CsRb2SiF7 (P4/mbm) was studied in r2SCAN, where its mean Bader basin volume (Cs) equals 33.5 Å³, its mean Bader basin volume (Rb) equals 24.8 Å³, its mean Bader basin volume (Si) equals 2.3 Å³ and its mean Bader basin volume (F) equals 14.8 Å³.
NaNi4(CO3)3(OH)3·3H2O (P63) was studied in r2SCAN+U+rVV10, where its mean Bader basin volume (Na) equals 7.7 Å³, its mean Bader basin volume (Ni) equals 8.9 Å³, its mean Bader basin volume (H) equals 1.9 Å³, its mean Bader basin volume (C) equals 3.4 Å³ and its mean Bader basin volume (O) equals 13.7 Å³.
Ni2IrCu2Zn2 (C2/m) was studied in r2SCAN, where its mean Bader basin volume (Ni) equals 11.0 Å³, its mean Bader basin volume (Ir) equals 17.3 Å³, its mean Bader basin volume (Cu) equals 11.6 Å³ and its mean Bader basin volume (Zn) equals 11.0 Å³.
Within r2SCAN, Sr2GaSbO6 (I4/m) is found to have a mean Bader basin volume (Sr) of 15.5 Å³, a mean Bader basin volume (Ga) of 6.8 Å³, a mean Bader basin volume (Sb) of 8.5 Å³ and a mean Bader basin volume (O) of 12.6 Å³.
Within r2SCAN, KCa2TcN4 (Pmn2_1) is found to have a mean Bader basin volume (K) of 19.4 Å³, a mean Bader basin volume (Ca) of 13.9 Å³, a mean Bader basin volume (Tc) of 12.5 Å³ and a mean Bader basin volume (N) of 19.6 Å³.
Within r2SCAN+rVV10, Tl4US4 (C2/m) is found to have a mean Bader basin volume (Tl) of 30.1 Å³, a mean Bader basin volume (U) of 19.8 Å³ and a mean Bader basin volume (S) of 27.5 Å³.
Within r2SCAN+rVV10, RbTlSiS3 (C2/m) is found to have a mean Bader basin volume (Rb) of 28.1 Å³, a mean Bader basin volume (Tl) of 31.5 Å³, a mean Bader basin volume (Si) of 5.8 Å³ and a mean Bader basin volume (S) of 33.6 Å³.
Sc3Pd4Zn (R-3m) was studied in r2SCAN, where its mean Bader basin volume (Sc) equals 10.4 Å³, its mean Bader basin volume (Pd) equals 22.3 Å³ and its mean Bader basin volume (Zn) equals 14.3 Å³.
NaMnPaSe4 (Imma) was studied in r2SCAN+rVV10, where its mean Bader basin volume (Na) equals 9.5 Å³, its mean Bader basin volume (Mn) equals 12.6 Å³, its mean Bader basin volume (Pa) equals 20.5 Å³ and its mean Bader basin volume (Se) equals 35.0 Å³.
Within r2SCAN, YRh3O6 (Cmmm) is found to have a mean Bader basin volume (Y) of 11.9 Å³, a mean Bader basin volume (Rh) of 13.3 Å³ and a mean Bader basin volume (O) of 10.7 Å³.
Within r2SCAN+rVV10, Cs2Pa2USe6 (C2/m) is found to have a mean Bader basin volume (Cs) of 38.9 Å³, a mean Bader basin volume (Pa) of 22.4 Å³, a mean Bader basin volume (U) of 22.7 Å³ and a mean Bader basin volume (Se) of 38.0 Å³.
Sc2PdCu (Fm-3m) was studied in r2SCAN, where its mean Bader basin volume (Sc) equals 11.2 Å³, its mean Bader basin volume (Pd) equals 26.5 Å³ and its mean Bader basin volume (Cu) equals 20.9 Å³.
TlMgAlCl6 (P312) was studied in r2SCAN+rVV10, where its mean Bader basin volume (Tl) equals 33.2 Å³, its mean Bader basin volume (Mg) equals 5.4 Å³, its mean Bader basin volume (Al) equals 4.2 Å³ and its mean Bader basin volume (Cl) equals 31.0 Å³.
Pt8Cu2Sn (C2/m) was studied in r2SCAN, where its mean Bader basin volume (Pt) equals 16.5 Å³, its mean Bader basin volume (Cu) equals 10.3 Å³ and its mean Bader basin volume (Sn) equals 13.1 Å³.
NaCr(CO3)(SO4) (P2_1) was studied in r2SCAN+U, where its mean Bader basin volume (Na) equals 9.9 Å³, its mean Bader basin volume (Cr) equals 8.1 Å³, its mean Bader basin volume (C) equals 3.2 Å³, its mean Bader basin volume (S) equals 3.4 Å³ and its mean Bader basin volume (O) equals 15.7 Å³.
Within r2SCAN, NiRhPd (I4mm) is found to have a mean Bader basin volume (Ni) of 10.5 Å³, a mean Bader basin volume (Rh) of 14.5 Å³ and a mean Bader basin volume (Pd) of 14.8 Å³.
Within r2SCAN, Rh5Sn2Ge (Pbam) is found to have a mean Bader basin volume (Rh) of 16.2 Å³, a mean Bader basin volume (Sn) of 14.5 Å³ and a mean Bader basin volume (Ge) of 12.4 Å³.
Cu4InGa (C2/m) was studied in r2SCAN, where its mean Bader basin volume (Cu) equals 13.1 Å³, its mean Bader basin volume (In) equals 17.7 Å³ and its mean Bader basin volume (Ga) equals 15.3 Å³.
Within r2SCAN, LaNiGeSi2 (I4mm) is found to have a mean Bader basin volume (La) of 20.4 Å³, a mean Bader basin volume (Ni) of 14.8 Å³, a mean Bader basin volume (Ge) of 19.4 Å³ and a mean Bader basin volume (Si) of 16.6 Å³.
Within r2SCAN, Sr2Ag2Au4Al (I4/mmm) is found to have a mean Bader basin volume (Sr) of 18.2 Å³, a mean Bader basin volume (Ag) of 23.0 Å³, a mean Bader basin volume (Au) of 27.9 Å³ and a mean Bader basin volume (Al) of 7.5 Å³.
Within r2SCAN, Zr5RuCu4 (P4/mmm) is found to have a mean Bader basin volume (Zr) of 15.2 Å³, a mean Bader basin volume (Ru) of 22.2 Å³ and a mean Bader basin volume (Cu) of 18.8 Å³.
Na4FeO3 (Cc) was studied in r2SCAN+U, where its mean Bader basin volume (Na) equals 9.4 Å³, its mean Bader basin volume (Fe) equals 18.5 Å³ and its mean Bader basin volume (O) equals 20.6 Å³.
Within r2SCAN+U, HoMnO3 (P6_3cm) is found to have a mean Bader basin volume (Ho) of 12.5 Å³, a mean Bader basin volume (Mn) of 9.3 Å³ and a mean Bader basin volume (O) of 13.2 Å³.
Within r2SCAN, Ru2CrGe (P4/mmm) is found to have a mean Bader basin volume (Ru) of 15.9 Å³, a mean Bader basin volume (Cr) of 9.5 Å³ and a mean Bader basin volume (Ge) of 12.3 Å³.